Crystal  Space group  Theory  Result
HgTeS₃  #62  r2SCAN+rVV10  volume per atom 23.9 Å³ per atom
half-Heusler MgCuBi  F-43m  r2SCAN+rVV10  volume per atom 21.2 Å³ per atom
EuAuCl  Pnma  DFT-PBE  net magnetic moment μ 2.33 μB/atom
Sr2CoSbO6  C2/m  DFT-PBE  formation energy from the elements -1.90 eV per atom
CoAlSi  #129  DFT (r2SCAN)  formation energy from the elements -0.31 eV per atom
LuHf₂TaO₈  #1  hybrid DFT (HSE06)  calculated E_gap 5.20 eV
MnFe₄F₁₅  #15  r2SCAN+U  maximum local moment m_max 4.08 μB; saturation magnetization 0.18 T; ferromagnetic stabilization energy relative to the lowest competing magnetic order -102 meV per magnetic atom
MoBr₂F  #59  r2SCAN+rVV10  net magnetic moment μ 0.50 μB/atom